DFT results

O-site Cl in amorphous In-Zn mixed oxide ([In]:[Zn] = 1:3), original O-site coordination: 1 Zn + 3 In at 2.02, 2.11, 2.11 and 2.45 Å, respectively
functional: HSE06
remark: a learned potential made the glass; not checked against measurements; one site in one model
V_O filling energy per ½Cl$_{2}$ (charge +2 vacant, +1 occupied, ε$_{F}$ at the CBM, negative if energy is released): -0.69 eV